Calculated properties

Calculations on Pb4La4Ti7O24 (I4/mmm) with r²SCANh yield an E_f of -3.1 eV/atom.
With r2SCAN, we obtain for YNbO4 (P2/c) an E_f of -3.5 eV/atom.
Calculations on tetragonal Mg2Zr3N5 (No. 139) with r²SCAN+rVV10 yield an E_f of -1.7 eV/atom.
Calculations on antiperovskite Co3CuN with OFR2 yield an E_f of 0.0 eV/atom.
Calculations on ZnGa2GeN4 (Pmn21) with r2SCAN yield an E_f of -0.5 eV/atom.
With r2SCAN, we obtain for hexagonal Ta2Mn3Ge (No. 194) an E_f of -0.2 eV/atom.
With PBE0, we obtain for trigonal GdAu3O6 (No. 147) an E_f of -0.9 eV/atom.
Calculations on rhombohedral AgTaO3 (silver tantalate) (No. 167) with r²SCAN+rVV10 yield an E_f of -2.3 eV/atom.
With r2SCAN, we obtain for trigonal CuBe2AlO4 (No. 164) an E_f of -2.6 eV/atom.
With r²SCAN+rVV10, we obtain for rhombohedral NF3 (nitrogen(III) fluoride) (No. 160) an E_f of -0.6 eV/atom.
With r²SCAN+rVV10, we obtain for RbAlTe2 (I4/mcm) an E_f of -1.0 eV/atom.
Calculations on cubic LiRuAlSi (No. 216) with r2SCAN yield an E_f of -0.4 eV/atom.